| Formula | Symmetry | System | Theory | Shortest He-N interatomic distance [Å] | Distance from He to the nearest ideal Hf lattice site (vacant) [Å] |
|---|---|---|---|---|---|
| HfN | Fm3̄m | V_Hf–He complex, helium with 6 N in its first coordination shell | r2SCAN meta-GGA | 2.35 | 0.00 |